Simulation summary

Ge3P4 (I-42m, #121) | DFT (r2SCAN) | formation energy 0.03 eV per atom
LiZnGa (Pnma) | DFT (r2SCAN) | formation energy -0.21 eV per atom
CaB2C16 (Cm) | DFT (r2SCAN) | calculated band gap 0.00 eV
Tm5S7 (C2/m, #12) | r²SCAN+rVV10 | formation energy -2.40 eV per atom
Cd3ZnSe4 (P-43m) | HSEsol | volume 26.4 Å³ per atom
LiTl2IrO6 (P2_1/c, #14) | DFT (r2SCAN) | shear modulus 45 GPa | Young's modulus 115 GPa
(310) VW3 surface (Pm-3n, #223) | DFT (r2SCAN) | work function 4.38 eV
ThBiSb (Pnma, #62) | r²SCAN+rVV10 | volume 30.6 Å³ per atom
CaZnO2 (Pnma, #62) | DFT (r2SCAN) | volume 11.9 Å³ per atom
W7GeSi4 (P4/nmm) | DFT (r2SCAN) | density 13.99 g/cm³ | energy above competing phases 51 meV/atom | cohesive energy 6.63 eV/atom | states at Fermi level 0.32 per eV per atom
(100) Hf3Ag surface (Pm-3m, #221) | DFT (r2SCAN) | surface energy 1.82 J/m²
Y2Sc2Te3Se2S2 (P2/m, #10) | DFT (r2SCAN) | magnetic moment 0.00 μB per atom
MoB3As5 (P3m1, #156) | DFT (r2SCAN) | energy above competing phases 57 meV/atom
SrGe5(P2Se6)3 (Pc, #7) | r²SCAN+rVV10 | density 4.46 g/cm³ | energy above competing phases 45 meV/atom | cohesive energy 3.40 eV/atom
Ba3SrGa3Al3O12Te (P1, #1) | DFT (r2SCAN) | magnetic moment 0.00 μB per atom
Cd2Te3O8 (C2) | AMSET without the carriers' screening of phonons (r²SCAN's bands fitted to HSE06's, with spin-orbit coupling) | share of polar phonons in the pure crystal's scattering of electrons at 900 K 96 % | ratio of the best axis's peak power factor with electrons at 900 K by AMSET to the worst axis's at that doping 3.1 | peak power factor with electrons at 900 K by AMSET along the best axis 1.4 μW/(cm K²) | conductivity with 10¹⁹ electrons per cm³ at 900 K by AMSET 1 S/cm | mobility with 10¹⁹ electrons per cm³ at 900 K by AMSET 1 cm²/(V s)